Ti-Ta-Nb compound TiTa₃Nb [C2/m]
functional: DFT-r2SCAN
elastic stiffness constant C46: 2.1 GPa

BaIrO3 [C2/c]
functional: DFT-r2SCAN
quadratic spin-wave dispersion coefficient: 211 meV Å²
exchange stiffness: 1.2 pJ/m

Co-Ni-Pt compound Co₂Ni₃Pt₄ [C2/m]
functional: r2SCAN + SOC
Co orbital moment for magnetization along [201]: 0.051 μ_B
Co orbital moment for magnetization along [0.10 0 1]: 0.087 μ_B

wurtzite-derived Mg2SbN3 [Cmc21], O on N's site, site 8b at 0.16 0.17 0.39, in equilibrium with the phases into which the crystal would decompose
functional: r2SCAN with HSE06 band edges
remark: further charges may be stable
E_form (EF at midgap): 0.80 eV